4H-carborundum, Cl-for-C substitution (Cl_C), 4H, C(h) site, q = +3
functional: r2SCAN
distance between Cl and its 3 nearest Si neighbours: 2.28 Å
radial force constant k_r between Cl and each of its 3 nearest Si neighbours: 2.5 eV/Å²
distance between Cl and its 4th closest Si neighbour: 2.31 Å
spring constant along the line from chlorine to the 4th closest silicon atom: 2.2 eV/Å²